Formula, Symmetry, measured, Method, Result
ScZr5ZnSb, Immm, -, r²SCAN+rVV10, crystal density 6.80 g cm⁻³; energy relative to competing phases 82 meV atom⁻¹; energy of cohesion 5.16 eV atom⁻¹; electronic density of states at the Fermi level N(E_F) 0.71 per eV per atom
RbZr4O2N3, R3m, -, DFT (r2SCAN), crystal density 6.56 g cm⁻³; energy relative to competing phases 78 meV atom⁻¹; energy of cohesion 6.57 eV atom⁻¹; electronic density of states at the Fermi level N(E_F) 0.22 per eV per atom
InTe-I, -, density 6.29 g/cm³ (tetragonal), DFT (r2SCAN), crystal density 6.04 g cm⁻³; energy relative to competing phases 93 meV atom⁻¹; energy of cohesion 2.72 eV atom⁻¹
Mo2AlC, P-6m2, -, DFT (r2SCAN), crystal density 7.33 g cm⁻³; electronic density of states at the Fermi level N(E_F) 0.537 per eV per atom
SrLa23V7BO48, Pm, -, hybrid DFT (HSE06), crystal density 5.81 g cm⁻³; energy relative to competing phases 66 meV atom⁻¹
PbBi8Sc7Te24, R3m, -, r²SCAN+rVV10, crystal density 6.64 g cm⁻³; energy relative to competing phases 39 meV atom⁻¹; energy of cohesion 3.58 eV atom⁻¹; electronic density of states at the Fermi level N(E_F) 0.13 per eV per atom
SrSm3Si4, Cmcm, -, DFT (r2SCAN), crystal density 5.62 g cm⁻³; energy relative to competing phases 37 meV atom⁻¹; electronic density of states at the Fermi level N(E_F) 0.46 per eV per atom
2H-VS2, -, -, r²SCAN+rVV10, crystal density 3.59 g cm⁻³; energy relative to competing phases 14 meV atom⁻¹; energy of cohesion 4.75 eV atom⁻¹
Ti2VN3, Immm, -, DFT (r2SCAN), crystal density 5.59 g cm⁻³; energy relative to competing phases 22 meV atom⁻¹; energy of cohesion 6.46 eV atom⁻¹; electronic density of states at the Fermi level N(E_F) 0.48 per eV per atom
OsTe2, Pa-3, -, r²SCAN+rVV10, crystal density 11.17 g cm⁻³; energy of cohesion 4.62 eV atom⁻¹; electronic density of states at the Fermi level N(E_F) 0.019 per eV per atom
Ti3Ir2O10, Pmma, -, DFT (r2SCAN), crystal density 7.24 g cm⁻³; energy relative to competing phases 28 meV atom⁻¹; energy of cohesion 6.13 eV atom⁻¹; electronic density of states at the Fermi level N(E_F) 0.20 per eV per atom
Ag3InF6, R3, -, r²SCAN+rVV10, crystal density 6.43 g cm⁻³; energy relative to competing phases 36 meV atom⁻¹; energy of cohesion 3.57 eV atom⁻¹